Computed values

(111) surface of germanium with every outermost atom terminated by a single hydrogen atom, etch step (*Ge)GeF3 + HF(g) → *GeH + GeF4(g) (HF breaking the last Ge-Ge back bond), 1.25 nm² cell by transition-state theory on rev-vdW-DF2//r2SCAN+rVV10 (remark: r2SCAN+rVV10 missed its lab check on barriers) => log10 of the forward rate per vacant site (s⁻¹) from the gas at a reactant partial pressure of 1 Torr and 25 °C -23.7, log10 of the forward rate per vacant site (s⁻¹) from the gas at a reactant partial pressure of 1 Torr and 250 °C -12.5, log10 of the forward rate per vacant site (s⁻¹) from the gas at a reactant partial pressure of 1 Torr and 600 °C -6.4, log10(k/s⁻¹) for barrier crossing from the adsorbed state at 25 °C -19.3, log10(k/s⁻¹) for barrier crossing from the adsorbed state at 250 °C -5.9, log10(k/s⁻¹) for barrier crossing from the adsorbed state at 600 °C 1.2
OH-terminated amorphous SiO2 (4.1 OH nm⁻²), reaction O-H* + Si2Cl6 → O-SiCl3* + SiHCl3 (first ligand exchange; SiCl3 = trichlorosilyl), 1.45 nm² cell by transition-state theory on rev-vdW-DF2//r2SCAN+rVV10 (remark: r2SCAN+rVV10 missed its lab check on barriers; a lower path may exist; one patch of a glass that a learned potential made) => log10 of the gas-surface reaction rate per available site (s⁻¹) at a reactant partial pressure of 1 Torr and 100 °C -12.0, log10 of the gas-surface reaction rate per available site (s⁻¹) at a reactant partial pressure of 1 Torr and 200 °C -9.6, log10 of the gas-surface reaction rate per available site (s⁻¹) at a reactant partial pressure of 1 Torr and 300 °C -7.9, log10 of the gas-surface reaction rate per available site (s⁻¹) at a reactant partial pressure of 1 Torr and 400 °C -6.8, log10(k/s⁻¹) from the adsorbed state at 100 °C -8.3, log10(k/s⁻¹) from the adsorbed state at 200 °C -4.1
otherwise H-covered InN(0001), reaction GaCl(g) + NH2* → NH(GaHCl)* (insertion in a surface bond) at a surface In atom, H on three top atoms in four, a neighbouring In bears H, 1.30 nm² cell by transition-state theory on RPBE//r2SCAN+rVV10 (remark: not checked against measurements; other bonds change too; the surface rearranged as it relaxed) => log10 of the rate in s⁻¹ per unoccupied site for gas-phase reactant at 1 Torr crossing the barrier at 400 °C -10.6, log10 of the rate in s⁻¹ per unoccupied site for gas-phase reactant at 1 Torr crossing the barrier at 550 °C -8.2, log10 of the rate in s⁻¹ per unoccupied site for gas-phase reactant at 1 Torr crossing the barrier at 700 °C -6.5
F/Si(100)-(2×1) with F-Si-Si-F dimers, etch step (*Si)2(*SiF)SiF + NF3(g) → (*Si)(*SiF)SiF2 + *Si(NF2) (NF3 breaking the Si-Si back bond), 1.18 nm² cell by transition-state theory on rev-vdW-DF2//r2SCAN+rVV10 (remark: r2SCAN+rVV10 missed its lab check on barriers; a lower path may exist; other bonds change too) => log10 of the forward rate per vacant site (s⁻¹) from the gas at a reactant partial pressure of 1 Torr and 25 °C -0.4, log10 of the forward rate per vacant site (s⁻¹) from the gas at a reactant partial pressure of 1 Torr and 250 °C 0.8, log10 of the forward rate per vacant site (s⁻¹) from the gas at a reactant partial pressure of 1 Torr and 600 °C 1.7, log10(k/s⁻¹) for barrier crossing from the adsorbed state at 25 °C 7.8, log10(k/s⁻¹) for barrier crossing from the adsorbed state at 250 °C 9.9